Relaxed structures from a DFT study of interstitial H at the As core of the Lomer edge dislocation in GaAs (F-43m)

They can include metastable forms and reference structures, such as a clean host or a free molecule. Learned potentials proposed many of the starting structures, and made any amorphous part.

The defect in the dipole's cell (As280Ga280H, net moment 0.1 μB), relaxed in r2SCAN:
561
Lattice="19.9079 -20.1493 -2.0116 19.9108 20.1493 1.9971 0 0 16.0337" pbc="T T T"
Ga 19.959 -17.993 -0.002
As 22.055 -16.56 -0.011
As 18.116 -16.464 -0.021
Ga 24.438 -12.288 -0.012
Ga 20.453 -12.241 -0.013
Ga 16.552 -12.141 -0.007
Ga 12.636 -11.975 -0.005
As 26.514 -10.893 -0.012
As 18.538 -10.75 -0.009
As 22.464 -10.808 -0.012
As 10.618 -10.668 -0.004
As 14.643 -10.673 -0.008
Ga 8.624 -6.672 -0.002
Ga 12.601 -6.672 -0.007
Ga 16.507 -6.562 -0.008
Ga 20.378 -6.476 -0.009
Ga 24.385 -6.472 -0.012
Ga 28.455 -6.415 -0.029
Ga 32.576 -6.396 -0.019
As 10.613 -5.364 -0.004
As 6.717 -5.223 -0.002
As 14.509 -5.223 -0.006
As 18.363 -5.036 -0.008
As 22.325 -5.027 -0.008
As 26.36 -4.983 -0.011
As 34.682 -4.978 -0.007
As 30.495 -4.922 -0.046
Ga 9.394 -1.242 -0.005
Ga 11.829 -1.243 -0.003
Ga 5.54 -0.823 -0.001
Ga 15.682 -0.823 -0.006
Ga 1.52 -0.738 0.003
Ga 19.701 -0.743 -0.007
Ga 23.74 -0.699 -0.007
Ga 37.29 -0.692 -0.003
Ga 27.826 -0.627 -0.007
Ga 33.222 -0.619 -0.005
Ga 30.514 -3.426 1.935
As 32.743 -2.126 1.907
As 19.56 -19.392 1.996
Ga 18.318 -15.072 1.995
Ga 22.267 -15.139 1.994
As 20.349 -13.653 1.994
As 24.355 -13.739 1.993
As 16.479 -13.516 1.996
Ga 18.54 -9.359 1.995
Ga 22.465 -9.365 1.994
Ga 26.504 -9.403 1.993
Ga 10.615 -9.327 2
Ga 14.634 -9.33 1.996
As 8.604 -8.013 2.002
As 12.627 -8.013 1.998
As 16.585 -7.93 1.996
As 20.479 -7.899 1.995
As 24.472 -7.93 1.994
As 28.508 -7.89 1.992
Ga 10.61 -4.032 2
Ga 6.833 -3.861 2.003
Ga 14.39 -3.863 1.997
Ga 18.168 -3.625 1.996
Ga 22.141 -3.595 1.996
Ga 26.23 -3.518 1.992
Ga 34.813 -3.515 2.003
As 8.785 -2.516 1.998
As 12.439 -2.519 2.002
As 5.107 -2.215 2.003
As 16.116 -2.214 1.999
As 20.055 -2.147 1.997
As 24.065 -2.117 1.997
As 36.963 -2.093 2.013
As 28.234 -2.045 1.977
Ga 8.187 1.905 2
Ga 13.046 1.904 2.001
Ga 4.059 2.099 2.002
Ga 17.182 2.095 1.999
Ga 21.2 2.145 1.999
Ga 25.142 2.201 2.01
Ga 28.796 2.702 1.993
Ga 32.301 2.656 1.993
As 10.619 3.099 2
As 6.247 3.463 1.999
As 14.994 3.457 2.002
As 19.102 3.58 2
As 23.078 3.637 1.999
As 26.77 3.945 1.99
As 34.313 3.932 1.986
As 30.561 4.265 1.997
Ga 8.603 7.71 1.999
Ga 12.634 7.711 2
Ga 16.708 7.859 2
Ga 20.698 7.898 1.999
Ga 24.593 8.011 1.997
Ga 28.514 8.171 1.996
As 10.618 9.232 2
As 14.63 9.256 2
As 18.684 9.333 2
As 22.605 9.398 1.998
As 26.505 9.472 1.997
Ga 24.63 13.588 1.997
Ga 16.751 13.681 1.999
Ga 20.754 13.679 2.001
As 18.806 15.13 2.004
As 22.772 15.113 1.997
Ga 36.004 2.235 2.071
Ga 19.959 -17.992 3.993
As 22.056 -16.56 3.998
As 18.116 -16.463 4.011
Ga 24.438 -12.288 3.998
Ga 20.454 -12.24 4.001
Ga 16.552 -12.141 3.999
Ga 12.636 -11.975 4.002
As 26.514 -10.892 3.998
As 18.538 -10.75 4
As 22.465 -10.808 3.999
As 10.617 -10.668 4.004
As 14.643 -10.673 4.001
Ga 8.623 -6.671 4.007
Ga 12.601 -6.672 4.001
Ga 16.507 -6.562 4
Ga 20.379 -6.476 3.999
Ga 24.391 -6.467 3.998
Ga 28.475 -6.388 3.998
Ga 32.558 -6.387 3.997
As 10.613 -5.364 4.004
As 6.717 -5.223 4.006
As 14.509 -5.223 4.002
As 18.364 -5.036 4.001
As 22.327 -5.027 4
As 26.364 -4.976 3.998
As 34.673 -4.983 3.996
As 30.511 -4.871 3.997
H 30.496 -1.544 3.997
Ga 9.397 -1.242 4.003
Ga 11.831 -1.244 4.005
Ga 32.025 -1.103 3.996
Ga 5.548 -0.822 4.006
Ga 15.682 -0.823 4.002
Ga 1.534 -0.73 4.007
Ga 19.703 -0.741 4.001
Ga 23.753 -0.689 4
Ga 27.929 -0.633 3.998
Ga 37.252 -0.598 3.994
As 7.748 0.524 4.003
As 13.485 0.521 4.006
As 3.679 0.698 4.006
As 17.561 0.692 4.003
As 21.597 0.745 4.001
As 25.658 0.809 4
As 35.385 0.902 3.993
As 31.797 1.315 3.997
As 29.298 1.397 3.997
Ga 10.62 4.628 4.004
Ga 6.41 4.907 4.004
Ga 14.83 4.903 4.005
Ga 18.885 5.004 4.003
Ga 22.853 5.052 4.002
Ga 26.683 5.31 3.999
Ga 34.374 5.3 3.995
Ga 30.54 5.572 3.997
As 8.587 6.207 4.005
As 12.653 6.205 4.005
As 16.795 6.404 4.005
As 20.815 6.474 4.003
As 24.667 6.636 4.001
As 28.527 6.834 3.998
As 32.543 6.843 3.995
Ga 10.616 10.739 4.003
Ga 14.637 10.75 4.004
Ga 18.677 10.781 4.004
Ga 22.6 10.792 4.002
Ga 26.508 10.819 4.001
As 16.669 12.218 4.004
As 24.556 12.218 4.001
As 12.626 12.262 4.003
As 20.659 12.251 4.003
Ga 22.962 16.527 4.002
Ga 18.977 16.572 4.009
As 21.076 18.006 4.004
Ga 36.003 2.235 5.916
As 19.538 -19.398 5.996
Ga 18.312 -15.075 6.013
Ga 22.263 -15.141 6.003
As 20.344 -13.657 6.009
As 24.352 -13.741 6.002
As 16.481 -13.511 6.007
Ga 18.539 -9.359 6.004
Ga 22.465 -9.365 6.004
Ga 26.504 -9.403 6.002
Ga 10.615 -9.327 6.008
Ga 14.634 -9.329 6.005
As 8.604 -8.013 6.011
As 12.626 -8.013 6.006
As 16.585 -7.93 6.005
As 20.478 -7.898 6.004
As 24.471 -7.93 6.003
As 28.508 -7.89 6.003
Ga 10.61 -4.032 6.008
Ga 6.832 -3.861 6.011
Ga 14.39 -3.863 6.006
Ga 18.168 -3.624 6.004
Ga 22.141 -3.594 6.003
Ga 26.23 -3.517 6.004
Ga 34.814 -3.515 5.989
As 8.785 -2.516 6.006
As 12.439 -2.518 6.011
As 5.107 -2.215 6.009
As 16.116 -2.214 6.007
As 20.056 -2.147 6.005
As 24.066 -2.117 6.002
As 36.963 -2.093 5.975
As 28.235 -2.045 6.019
Ga 8.187 1.905 6.008
Ga 13.046 1.905 6.009
Ga 4.06 2.099 6.01
Ga 17.182 2.095 6.006
Ga 21.2 2.145 6.004
Ga 25.142 2.201 5.99
Ga 28.796 2.702 6.002
Ga 32.301 2.656 6
As 10.619 3.099 6.009
As 6.247 3.463 6.008
As 14.994 3.458 6.01
As 19.102 3.58 6.008
As 23.078 3.637 6.005
As 26.77 3.944 6.007
As 34.313 3.932 6.004
As 30.561 4.264 5.996
Ga 8.604 7.712 6.009
Ga 12.633 7.712 6.009
Ga 16.707 7.859 6.009
Ga 20.698 7.898 6.007
Ga 24.592 8.011 6.005
Ga 28.514 8.17 6.001
As 10.618 9.234 6.009
As 14.629 9.257 6.008
As 18.684 9.333 6.008
As 22.605 9.398 6.006
As 26.505 9.472 6.004
Ga 24.63 13.588 6.005
Ga 16.748 13.683 6.008
Ga 20.754 13.678 6.006
As 18.806 15.127 6.006
As 22.772 15.113 6.005
Ga 30.515 -3.427 6.059
As 32.744 -2.126 6.086
Ga 19.937 -18.005 8.003
As 22.036 -16.567 8.005
As 18.066 -16.507 8.004
Ga 24.435 -12.289 8.007
Ga 20.451 -12.243 8.012
Ga 16.55 -12.137 8.009
Ga 12.634 -11.974 8.012
As 26.512 -10.894 8.007
As 22.462 -10.809 8.009
As 10.616 -10.668 8.013
As 14.641 -10.671 8.01
As 18.537 -10.75 8.01
Ga 8.623 -6.671 8.015
Ga 12.601 -6.672 8.009
Ga 16.506 -6.561 8.009
Ga 20.378 -6.475 8.008
Ga 24.386 -6.47 8.007
Ga 28.455 -6.415 8.024
Ga 32.576 -6.396 8.012
As 10.613 -5.363 8.012
As 6.717 -5.223 8.014
As 14.509 -5.223 8.011
As 18.363 -5.035 8.009
As 22.325 -5.027 8.007
As 26.361 -4.982 8.007
As 34.682 -4.978 7.999
As 30.496 -4.922 8.041
Ga 9.394 -1.242 8.012
Ga 11.829 -1.243 8.014
Ga 5.54 -0.823 8.013
Ga 15.682 -0.823 8.011
Ga 1.52 -0.738 8.011
Ga 19.701 -0.743 8.009
Ga 23.741 -0.699 8.006
Ga 37.289 -0.693 7.991
Ga 27.826 -0.627 8.004
Ga 33.222 -0.62 7.997
As 7.743 0.522 8.011
As 13.484 0.521 8.014
As 3.667 0.695 8.012
As 17.56 0.692 8.011
As 21.595 0.745 8.009
As 25.631 0.821 8.006
As 35.423 0.85 7.958
As 29.281 1.348 8
As 31.768 1.345 8.008
Ga 10.618 4.628 8.013
Ga 6.407 4.906 8.013
Ga 14.83 4.903 8.013
Ga 18.885 5.004 8.011
Ga 22.854 5.052 8.009
Ga 26.679 5.313 8.009
Ga 34.377 5.308 7.997
Ga 30.54 5.572 7.996
As 8.585 6.206 8.013
As 12.653 6.205 8.013
As 16.795 6.404 8.013
As 20.815 6.474 8.011
As 24.665 6.637 8.011
As 28.526 6.834 8.003
As 32.542 6.845 8.005
Ga 10.615 10.739 8.015
Ga 14.637 10.75 8.012
Ga 18.677 10.781 8.012
Ga 22.6 10.792 8.01
Ga 26.508 10.819 8.008
As 16.669 12.218 8.012
As 24.556 12.218 8.009
As 12.626 12.262 8.014
As 20.659 12.251 8.01
Ga 22.962 16.527 8.009
Ga 18.977 16.572 8.003
As 21.076 18.006 8.004
As 19.54 -19.401 10.012
Ga 18.288 -15.099 10.011
Ga 22.253 -15.147 10.01
As 20.327 -13.672 10.01
As 24.343 -13.747 10.008
As 16.477 -13.514 10.013
Ga 18.539 -9.357 10.012
Ga 22.465 -9.364 10.011
Ga 26.498 -9.412 10.016
Ga 10.614 -9.326 10.017
Ga 14.633 -9.326 10.013
As 8.603 -8.012 10.019
As 12.625 -8.012 10.014
As 16.584 -7.928 10.013
As 20.478 -7.897 10.012
As 24.471 -7.931 10.011
As 28.503 -7.904 10.021
Ga 10.61 -4.032 10.017
Ga 6.833 -3.862 10.019
Ga 14.39 -3.862 10.014
Ga 18.169 -3.624 10.013
Ga 22.142 -3.596 10.011
Ga 26.232 -3.525 10.009
Ga 34.821 -3.525 10.006
Ga 30.528 -3.381 10.008
As 8.785 -2.517 10.015
As 12.439 -2.518 10.019
As 5.108 -2.215 10.018
As 16.116 -2.214 10.015
As 20.057 -2.147 10.014
As 24.068 -2.118 10.011
As 36.977 -2.112 10.003
As 28.231 -2.027 10.011
As 32.824 -2.025 10.006
Ga 8.179 1.904 10.016
Ga 13.045 1.904 10.017
Ga 4.046 2.095 10.017
Ga 17.181 2.094 10.015
Ga 21.198 2.144 10.013
Ga 25.136 2.205 10.011
Ga 35.913 2.197 9.986
Ga 28.795 2.681 10.006
Ga 32.263 2.684 10.01
As 10.616 3.098 10.017
As 6.237 3.46 10.015
As 14.993 3.457 10.018
As 19.101 3.579 10.016
As 23.073 3.638 10.014
As 26.773 3.937 10.011
As 34.284 3.939 10.006
As 30.528 4.281 10.008
Ga 8.602 7.71 10.018
Ga 12.634 7.711 10.017
Ga 16.707 7.859 10.017
Ga 20.698 7.898 10.015
Ga 24.591 8.012 10.015
Ga 28.514 8.17 10.007
As 10.617 9.231 10.018
As 14.63 9.256 10.017
As 18.684 9.333 10.016
As 22.605 9.399 10.015
As 26.505 9.472 10.012
Ga 24.63 13.587 10.014
Ga 16.751 13.681 10.016
Ga 20.754 13.68 10.012
As 18.806 15.13 10.008
As 22.773 15.112 10.013
Ga 19.937 -18.005 12.022
As 22.036 -16.567 12.015
As 18.066 -16.507 12.019
Ga 24.431 -12.295 12.012
Ga 20.449 -12.244 12.009
Ga 16.549 -12.138 12.017
Ga 12.634 -11.974 12.018
As 26.507 -10.904 12.013
As 18.536 -10.75 12.015
As 22.461 -10.811 12.011
As 10.616 -10.668 12.02
As 14.64 -10.672 12.016
Ga 8.624 -6.671 12.024
Ga 12.601 -6.671 12.019
Ga 16.507 -6.561 12.017
Ga 20.379 -6.475 12.016
Ga 24.388 -6.471 12.015
Ga 28.47 -6.392 12.014
Ga 32.581 -6.39 12.014
As 10.613 -5.363 12.021
As 6.718 -5.223 12.023
As 14.509 -5.223 12.019
As 18.364 -5.035 12.017
As 22.328 -5.027 12.016
As 26.364 -4.979 12.015
As 34.686 -4.98 12.013
As 30.525 -4.868 12.014
Ga 9.394 -1.242 12.02
Ga 11.829 -1.243 12.022
Ga 5.54 -0.824 12.023
Ga 15.682 -0.823 12.019
Ga 1.523 -0.742 12.024
Ga 19.701 -0.743 12.018
Ga 23.74 -0.7 12.017
Ga 37.305 -0.698 12.011
Ga 27.831 -0.625 12.015
Ga 33.23 -0.628 12.013
As 7.741 0.522 12.02
As 13.484 0.521 12.022
As 3.665 0.693 12.022
As 17.561 0.692 12.02
As 21.595 0.745 12.018
As 25.631 0.819 12.017
As 35.419 0.826 12.01
As 29.285 1.347 12.014
As 31.772 1.344 12.013
Ga 10.617 4.625 12.021
Ga 6.401 4.903 12.021
Ga 14.83 4.902 12.021
Ga 18.885 5.003 12.02
Ga 22.852 5.053 12.019
Ga 26.682 5.308 12.016
Ga 34.375 5.306 12.012
Ga 30.529 5.578 12.014
As 8.582 6.202 12.02
As 12.652 6.203 12.021
As 16.795 6.402 12.021
As 20.814 6.474 12.02
As 24.666 6.635 12.017
As 28.519 6.841 12.015
As 32.537 6.841 12.012
Ga 10.618 10.733 12.023
Ga 14.641 10.744 12.023
Ga 18.68 10.779 12.021
Ga 22.599 10.794 12.018
Ga 26.509 10.817 12.017
As 16.672 12.215 12.02
As 24.557 12.217 12.018
As 12.631 12.256 12.025
As 20.659 12.253 12.017
Ga 22.965 16.526 12.017
Ga 18.993 16.558 12.016
As 21.079 18.004 12.015
As 19.538 -19.398 14.029
Ga 18.311 -15.075 14.011
Ga 22.262 -15.142 14.018
As 20.344 -13.657 14.012
As 24.35 -13.743 14.018
As 16.481 -13.511 14.019
Ga 18.539 -9.359 14.02
Ga 22.463 -9.367 14.016
Ga 26.498 -9.412 14.012
Ga 10.615 -9.327 14.025
Ga 14.633 -9.329 14.021
As 8.604 -8.013 14.028
As 12.626 -8.013 14.023
As 16.585 -7.93 14.021
As 20.478 -7.899 14.02
As 24.47 -7.933 14.017
As 28.503 -7.904 14.007
Ga 10.611 -4.032 14.025
Ga 6.833 -3.862 14.028
Ga 14.39 -3.862 14.023
Ga 18.169 -3.625 14.022
Ga 22.142 -3.596 14.021
Ga 26.232 -3.525 14.021
Ga 34.821 -3.525 14.02
Ga 30.528 -3.381 14.02
As 8.785 -2.517 14.023
As 12.439 -2.518 14.028
As 5.108 -2.215 14.027
As 16.116 -2.214 14.024
As 20.057 -2.147 14.022
As 24.068 -2.118 14.022
As 36.977 -2.112 14.019
As 28.231 -2.027 14.02
As 32.824 -2.025 14.02
Ga 8.179 1.904 14.025
Ga 13.045 1.904 14.026
Ga 4.045 2.095 14.028
Ga 17.181 2.094 14.024
Ga 21.198 2.144 14.023
Ga 25.136 2.205 14.024
Ga 35.913 2.197 14.034
Ga 28.795 2.681 14.022
Ga 32.263 2.684 14.016
As 10.616 3.098 14.025
As 6.237 3.46 14.024
As 14.993 3.457 14.026
As 19.101 3.58 14.025
As 23.073 3.638 14.023
As 26.773 3.937 14.02
As 34.284 3.939 14.018
As 30.528 4.281 14.02
Ga 8.602 7.706 14.025
Ga 12.635 7.707 14.025
Ga 16.71 7.856 14.025
Ga 20.699 7.897 14.024
Ga 24.591 8.013 14.02
Ga 28.514 8.17 14.023
As 10.618 9.227 14.025
As 14.632 9.252 14.025
As 18.685 9.332 14.025
As 22.604 9.4 14.022
As 26.505 9.472 14.023
Ga 24.631 13.587 14.022
Ga 16.755 13.677 14.024
Ga 20.758 13.676 14.023
As 18.81 15.126 14.023
As 22.774 15.113 14.022
As 7.742 0.522 16.029
As 13.484 0.521 16.031
As 3.667 0.695 16.033
As 17.56 0.692 16.028
As 21.594 0.745 16.027
As 25.63 0.821 16.029
As 29.281 1.348 16.028
As 31.768 1.345 16.018
Ga 10.619 4.626 16.029
Ga 6.406 4.905 16.028
Ga 14.831 4.902 16.03
Ga 18.885 5.003 16.029
Ga 22.854 5.052 16.029
Ga 26.679 5.313 16.021
Ga 34.377 5.308 16.027
Ga 30.54 5.573 16.031
As 8.585 6.203 16.03
As 12.653 6.203 16.03
As 16.796 6.403 16.03
As 20.815 6.474 16.029
As 24.664 6.638 16.024
As 28.526 6.835 16.027
As 32.542 6.845 16.019
Ga 10.618 10.733 16.027
Ga 14.641 10.744 16.027
Ga 18.68 10.779 16.029
Ga 22.6 10.793 16.028
Ga 26.508 10.819 16.027
As 16.672 12.216 16.029
As 24.557 12.218 16.026
As 12.631 12.256 16.025
As 20.66 12.253 16.029
Ga 22.965 16.526 16.027
Ga 18.993 16.558 16.03
As 21.079 18.004 16.027
As 35.423 0.85 16.063
